DFT results

We ran r2SCAN on r2SCAN+rVV10 geometries on a freestanding (100)-oriented Hf0.5Zr0.5O2 thin film 6 cation layers thick, cut from the ferroelectric orthorhombic Pca2_1 phase (polar along c, Hf and Zr alternating plane by plane, 1×2 supercell, clean, 2 Nd replacing Hf and 1 missing O per 51 Å² cell, dopants placed in the surface cation layer of the face that had the lower vacuum level prior to doping) (remark: not checked against measurements; the doped film is only metastable) and found that its solution energy of Nd taking up hexagonal Nd2O3 and giving off monoclinic HfO2 is -0.185 eV per Nd and its doping-induced change in the vacuum-level step (face with the higher undoped vacuum level minus face with the lower) is 1.70 eV.